HSE06 on r2SCAN geometries run on GaN (space group P63mc), ordered alloy with Ge on 1 of 8 Ga sites, wurtzite structure, neutral Ga7GeN8 cell of symmetry P3m1, in tension along [0001], other stresses relaxed (remark: not checked against measurements; earlier instabilities weren't tested) finished: ideal tensile strength (ITS) estimate at the critical strain from r2SCAN = 27.4 GPa
r2SCAN on HSE06 geometries run on monoclinic HfO2, tin–carbon complex (SnHf–CO), charge -1, spin 1/2, on the O site with 4 Hf at a mean 2.20 Å, about C1 symmetry, nucleus: Sn with 5 O at 2.05 to 2.34 Å and 1 C at 2.06 Å, part of the defect, 2.06 Å from the atom with the most spin (remark: this charge is never the stable one) finished: atomic spin population (Voronoi partitioning) = -0.006 electrons
DFT-PBEsol run on (101)-oriented alpha-cristobalite SiO2 with 4.9 Q3 Si-OH surface sites per nm², band of the Si-O stretch of OH bonded to Si (mixed with the motion of the slab's own bonds; bend of OH bonded to Si; the higher in wavenumber of 2 such; 2 modes per cell) at the reacting site after the step O-H* + SiMe3(NEt2) → O-SiMe2(NEt2)* + CH4, 1.6 nm² cell (remark: not checked against measurements; the product may have lower forms; rough, from few k-points) finished: infrared band strength per cell, summed over the two in-plane axes = 210 km/mol
PBEsol ΔSCF on r2SCAN geometries run on W(110)/amorphous SiO2/W(110) with an excess of 1.8 O atoms nm⁻², O atom (bonded to 2 Si at 1.61 to 1.67 Å with an angle of 126°; 2.4 Å from the defect's centre; 3.4 Å into the amorphous SiO2 from the electrode's outer plane) at an O vacancy (1.7 Å into the amorphous SiO2 from the electrode's outer plane) in a stack (remark: atoms' shifts narrowly missed their lab check; one small model of the interface; the stack has a lower, rebuilt form; the shift's zero is unsure by a few tenths of an eV) finished: O 1s binding energy shift with respect to the average in defect-free amorphous SiO2 at 3–5.5 Å from the metal = -0.70 eV, initial-state binding-energy shift ΔE_init of O 1s w.r.t. the site average in pristine a-SiO2 at a distance of 3 to 5.5 Å from the metal = -0.13 eV, total minus initial-state O 1s binding-energy shift, both referenced to the average 3–5.5 Å from the metal in amorphous SiO2 without the defect = -0.57 eV
DFT (r2SCAN) run on α-Al2O3, oxygen–hafnium complex (O(i)–Hf(Al)), in its lowest form at each charge (remark: not checked against measurements) finished: lowest principal value of the elastic dipole tensor for q = +1, EF = E_VBM (positive = expansive) = 18.4 eV, P2 (principal elastic dipole components ordered P1 ≤ P2 ≤ P3, positive = expansive), q = +1, EF = E_VBM = 28.6 eV, P1 in the +1 charge state for EF = Ev (elastic dipole principal values ordered P1 ≥ P2 ≥ P3, positive for dilatation of the crystal) = 45.8 eV
LAK on r2SCAN geometries run on amorphous phase of In-Ga-Zn-O with 5:1:6 cation stoichiometry, O atom (bonded to 1 In, 1 Ga and 2 Zn; 2.79 Å from the defect) at an O vacancy with one H 2.7 Å away (charge -1; as H on metal; the missing O was bonded to 1 In and 3 Zn; the metals nearest to the vacant site are Zn at 1.6 Å, Zn at 1.8 Å, In at 2.0 Å, Zn at 2.2 Å and Zn at 3.1 Å) (remark: such values missed their lab check; a learned potential made the glass; it may ionize in a larger cell; metals trap two of the electrons, and in HSE06 such forms are almost never as stable as charge +1) finished: C_Q(¹⁷O) = 2.15 MHz
rev-vdW-DF2//r2SCAN+rVV10 run on initially bare Si(111), with adatoms and rest atoms (2×2), after adsorbing 3.9 Cl per nm², removal of one surface atom as SiCl2(g), 1.53 nm² cell (remark: not checked against measurements; an upper bound) finished: energy required for removal at the least strongly held site found, any ligands being taken from the surface = 4.09 eV
PBE0-D3(BJ) on r2SCAN+rVV10 geometries run on phosphosilicate glass (PSG) with P:Si = 1:8 (Si32P4O74 model), reaction P-O + H2S → P-SH + H-O of one molecule with one P-O bond, at one 1.59 Å bond picked for a low transition state and for a low product, with the attacked P bonded to 4 O, and the leaving O to 1 P and 1 Si at an angle of 136° to the bond (remark: the same calculation in r2SCAN+rVV10 missed its lab check on reaction energies; the glass is a bond-switching model) finished: energy of reaction from the separated gas molecule and glass, negative when energetically favored = -0.22 eV
optB88-vdW//rev-vdW-DF2 run on adsorbed CO2 on Ir(100) (remark: the same calculation in rev-vdW-DF2 missed its lab check) finished: adsorption energy (negative values indicate binding) = -0.24 eV, reaction energy to form it from the gases H2O, CH4 and H2 = 1.63 eV
r2SCAN+rVV10 run on a 5-atom Pt cluster on bare wurtzite ZnO(10-10), lowest form found, unreacted with the surface (remark: this method missed its lab check; the intact adatom is only metastable) finished: binding energy per atom relative to isolated adatoms (positive = bound) = 1.38 eV
rev-vdW-DF2//r2SCAN+rVV10 run on bare Rh(111) surface, reaction TaCl5 → TaCl4* + Cl* (dissociative adsorption), 0.99 nm² cell (remark: r2SCAN+rVV10 missed its lab check on barriers; its electronic state is in doubt; r2SCAN+rVV10's magnetism here may be an artefact) finished: Ea from the adsorbed state = 0.06 eV, ΔETS with reactants at infinite separation as reference = -2.85 eV, reverse reaction barrier = 0.42 eV
DFT-PBEsol run on Ni (space group Fm-3m, No. 225), vacancy-mediated tin diffusion on the nickel sublattice, path: the lowest for long-range travel (remark: the same calculation in RPBE missed its lab check) finished: ΔP_min, lowest principal value of the transition-state elastic dipole tensor less the orientational average of the ground-state one (P > 0 for expansion) = -1.9 eV, middle principal value of the elastic dipole difference between the transition state and the orientational average of the ground state, positive for expansion = 0.7 eV, max. principal value of the migration dipole tensor, transition state minus orientational average of the ground state (> 0 for expansion) = 8.8 eV
r2SCAN+rVV10//rev-vdW-DF2 run on elementary step *CH3NC(CH3)N → *CH3CNCH3 + *N on the Ni/Si-terminated (010) facet of NiSi in the cell setting with b < a < c (remark: not checked against measurements) finished: energy change of the surface reaction, each species adsorbed on its own = -0.55 eV
RPBE//rev-vdW-DF2 run on surface reaction SiH3Cl(ads) → SiH2Cl(ads) + H(ads) on Co/Si-terminated CoSi(100) initially covered with PF3 at 4.3 per nm², 1.17 nm² cell (remark: it may split as it lands) finished: ETS − EIS, with the adsorbed reactant as initial state = 0.20 eV
hybrid DFT (HSE06) run on wurtzite BeO (space group P63mc, No. 186), calcium at an interstitial site (Ca(i)), in the lowest form on its migration path (remark: depends on the cell's size; not checked against measurements) finished: lowest principal value of the elastic dipole tensor for q = +2, EF = E_VBM (positive = expansive) = 28.3 eV, P2 (principal elastic dipole components ordered P1 ≤ P2 ≤ P3, positive = expansive), q = +2, EF = E_VBM = 30.2 eV, P1 in the +2 charge state for EF = Ev (elastic dipole principal values ordered P1 ≥ P2 ≥ P3, positive for dilatation of the crystal) = 41.2 eV
r2SCAN+rVV10 run on single antimony adatom on a bare InP(110) surface finished: d(ad–P), shortest, most stable site = 2.59 Å, zad − z_top(clean) at the lowest-energy site = 1.01 Å, net Bader charge at the lowest-energy adsorption site = 0.03 e, size of the adatom's Hirshfeld spin moment at its lowest-energy binding site = 0.62 μB
HISS run on N on O's site near the interface of amorphous HfO2 on amorphous InGa3Zn2O8, 0.1 Å into the amorphous InGa3Zn2O8 from interface 1, at a site bonded to 2 Hf + 1 In (remark: one site in one model; the glass itself may hold the carrier; includes a wider rearrangement of the stack; not converged with the cell's size; the same calculation in HSE06 missed its lab check) finished: defect level (+4/+3) above EV of a-InGa3Zn2O8 = 3.06 eV, defect level (+3/+2) above EV of a-InGa3Zn2O8 = 3.48 eV, defect level (+2/-1) above EV of a-InGa3Zn2O8 = 3.41 eV
r2SCAN+rVV10//rev-vdW-DF2 run on BH2 on N(CH3)2/Mo(110) at a precoverage of 4.5 N(CH3)2/nm², 1.12 nm² cell (remark: the same calculation in rev-vdW-DF2 missed its lab check on clean surfaces; the layer rearranges into a higher form than its reference, and a lower one may exist) finished: formation energy relative to BH3(g) and H2(g) = -2.08 eV, E_ads − E_ads(clean surface), positive if weaker = 0.58 eV
harmonic transition-state theory on r2SCAN+rVV10//rev-vdW-DF2 run on reaction Zr(CH3)* + H* → Zr* + CH4* on Si-terminated ZrSi2(021) (axes c < a < b) (remark: the same calculation in rev-vdW-DF2 missed its lab check on barriers; only an estimate, as no saddle converged) finished: 200 °C forward rate constant per site at unit coverages, log10(k/s⁻¹) = 1.1, 300 °C forward rate constant per site at unit coverages, log10(k/s⁻¹) = 3.0, 400 °C forward rate constant per site at unit coverages, log10(k/s⁻¹) = 4.4, log10 of the reverse rate constant in s⁻¹ at 300 °C, per site at unit coverages = 6.6
r2SCAN+rVV10 run on amorphous Si52N56H16 (a model of Si-rich SiN:H at 13 at.% H concentration), reaction Si-H + H2 → Si-H + H2 of one molecule with one Si-H bond, at one 1.48 Å bond picked for a low product, with the attacked Si bonded to 2 H and 2 N, and the leaving H to 1 Si (remark: this method missed its lab check on reaction energies; the glass is a bond-switching model; an exchange, so it measures only a rearrangement of the glass) finished: ΔG_rxn (25 °C, gas-phase byproduct, each gas at 1 bar) = 0.00 eV, ΔG_rxn (400 °C, gas-phase byproduct, each gas at 1 bar) = 0.00 eV, ΔG_rxn (900 °C, gas-phase byproduct, each gas at 1 bar) = 0.00 eV
DD-PBE0 on HSE06 geometries run on wurtzite AlN, gold-for-aluminum substitution (AuAl), charge +2, spin 1, about C3v symmetry, nucleus: Al with 4 N at 1.86 to 1.92 Å, 1.92 Å from the atom with the most spin, mean of 3 alike (remark: the sign means little, as η is near 1) finished: ²⁷Al nuclear quadrupole coupling constant (NQCC) = 7.24 MHz
HSE06 ΔSCF on r2SCAN geometries run on amorphous ternary oxide containing indium and gallium in a mole ratio of 3 to 1, Ga atom (neighbours O at 1.93, 1.95, 1.96, 1.99, 2.03 and 2.16 Å; nearest metal Ga at 2.90 Å), defect-free, quenched sample 8 (remark: not checked against measurements; a learned potential made the glass) finished: core-electron binding energy shift ΔCEBE of Ga 2p from the Ga mean in the defect-free film = -0.17 eV
hybrid DFT (HSE06) run on rutile TiO2, gallium–aluminum complex (GaTi–AlTi), charge -1, spin 1/2, about C1 symmetry, nucleus: O with 1 Al at 1.96 Å, 1 Ga at 2.06 Å and 1 Ti at 2.19 Å, with the most spin (remark: this charge is never the stable one) finished: ¹⁷O A_iso = -53.9 MHz, axial component of the ¹⁷O hyperfine tensor, (A∥ − A_iso)/2 = -132 MHz, nuclear quadrupole coupling constant of ¹⁷O = -14.1 MHz, asymmetry parameter of the electric-field-gradient (EFG) tensor = 0.03, atomic spin population (Voronoi partitioning) = 0.893 electrons, spin-up minus spin-down s occupation in the atom's PAW sphere = 0.013 electrons
r2SCAN on HSE06 geometries run on 4H-SiC (space group P63mc, No. 186), aluminum–aluminum complex (AlSi–AlSi), 4H polytype, charge 0, spin 1, on the quasi-cubic site of Si and the quasi-cubic site of Si, about Cs symmetry, nucleus: C with 3 Si at 1.85 to 1.86 Å and 1 Al at 2.00 Å, 3.15 Å from the atom with the most spin, mean of 2 alike (remark: the ground state is unsure; probably depends on the cell's size) finished: atomic spin population (Voronoi partitioning) = 0.125 electrons
r2SCAN molecular dynamics run on clean TiN(100) surface after addition of 8.4 H/nm², recoil ejection of TiH from the surface, kick along the outward normal to the group TiH as a whole, which has 4 Ti-N and 1 Ti-H bonds to the surface and whose Ti lies 2.78 Å below the highest atom, 0.71 nm² cell at 0 K, one trajectory after a recoil of 8.8 eV finished: normal translational energy of TiH at t = 108.99 fs = 0.76 eV, normal translational energy of TiH at t = 138.99 fs = 0.57 eV, normal translational energy of TiH at t = 174.99 fs = 0.42 eV, normal translational energy of TiH at t = 216.99 fs = 0.32 eV
DD-PBE0 on HSE06 geometries run on beta-Ga2O3, zinc–chlorine complex (ZnGa–ClO), charge +1, spin 1/2, on the Ga site with 4 O at a mean 1.84 Å and the O site with 3 Ga at a mean 1.91 Å, about C1 symmetry, nucleus: Ga with 4 O at 1.81 to 1.89 Å, 3.26 Å from the atom with the most spin finished: atomic spin population (Voronoi partitioning) = -0.003 electrons
rev-vdW-DF2 run on β-Si3N4(0001) with NH2 and NH coverages of 6.0 and 6.0 nm⁻², band of the Si-N stretch of NH2 bonded to Si (one mode per cell) at the reacting site before the step N-MoCl4* + NH3 → N-MoCl3(NH2)* + HCl (earlier: MoCl5 binds at N-H and loses Cl as HCl; one surface proton had also moved), 1.5 nm² cell finished: average length of the stretching bonds = 1.709 Å
PBEsol on r2SCAN+rVV10 geometries run on unsupported (001) nanosheet comprising 6 cationic layers of orthorhombic Pca21-ZrO2, polar axis c, 1×2 cell, with 2 × (OH⁻ added on the positive face and H⁺ added on the negative face), doped with 1 Ba for Zr and 1 O vacancy per 53 Å² cell, dopants in the outermost cation layer at the polarization's positive face (remark: the same calculation in r2SCAN+rVV10 missed its lab check; includes a lasting rearrangement of the host) finished: E_seg of Ba referenced to the middle of the film, negative = favorable = -1.961 eV per Ba
hybrid DFT (HSE06) run on c-In2O3, iridium-for-indium substitution (IrIn), charge +1, spin 1/2, on the In site with 6 O at a mean 2.18 Å, about Ci symmetry, nucleus: In with 6 O at 2.11 to 2.29 Å, 3.35 Å from the atom with the most spin, mean of 2 alike finished: atomic spin population (Voronoi partitioning) = 0.011 electrons, spin-up minus spin-down s occupation in the atom's PAW sphere = 0.006 electrons, atomic p spin population ρp (PAW sphere) = 0.006 electrons, integrated d spin density inside the atomic PAW sphere = 0.002 electrons
harmonic transition-state theory on optB88-vdW//rev-vdW-DF2 run on adsorbed CH3CH2OH → adsorbed CH3CHOH + adsorbed H on Ru(0001) bearing 3.1 Me-amd ligands per nm², 1.59 nm² cell, Me-amd: N,N'-dimethylacetamidinate (remark: the same calculation in rev-vdW-DF2 missed its lab check on clean surfaces' barriers) finished: log10 kf(200 °C) in s⁻¹ = 1.0, log10 kf(300 °C) in s⁻¹ = 2.9, log10 kf(400 °C) in s⁻¹ = 4.3, log10 of the reverse rate constant in s⁻¹ at 300 °C, per site at unit coverages = 7.4, decadic logarithm of the reactive sticking coefficient at 300 °C in the absence of blocking by the layer = -9.0
rev-vdW-DF2 run on C2H4 adsorbed on the bare (111) facet of Al, coverage 0.91 per nm², intact (remark: the same calculation in r2SCAN+rVV10 missed its lab check) finished: E_ads (negative for stable adsorption) = -0.50 eV
HSE06 on r2SCAN+rVV10 geometries run on zinc blende AlN co-doped with 12.5% B and 12.5% La on the cation sites, stress-free, one quasi-random Al36B6La6N48 cell (remark: this method missed its lab check) finished: calculated Eg (counting any defect levels) = 3.32 eV